Computed values

Q: What does rev-vdW-DF2 give for the band of the Si-O stretch of OH bonded to Si (mixed with the motion of the slab's own bonds; the 3rd highest in wavenumber of 3 such; one mode per cell) at the reacting site after the step O-H* + HfCl4 → O-HfCl3* + HCl on alpha-quartz SiO2(10-10) carrying 7.6 vicinal silanols per square nanometre (1.3 nm² surface cell) (remark: the product may have lower forms)?
A: The avg. bond length (stretching bonds) is 1.656 Å.